With r2SCAN molecular dynamics, we obtain for one impact of a neutral 15 eV He atom on uncovered W(100) substrate (incident along the normal, on a line that passes 0.77 Å from W at the top and 1.23 Å from W 1.5 Å below the top, slab at 0 K) (remark: one trajectory, not a mean) a maximum helium penetration past the outermost surface atom (negative if short of it) of -0.67 Å, a shortest distance reached between the projectile and any tungsten atom of 1.19 Å and a maximum E$_{recoil}$ over all W atoms of the slab of 0.54 eV.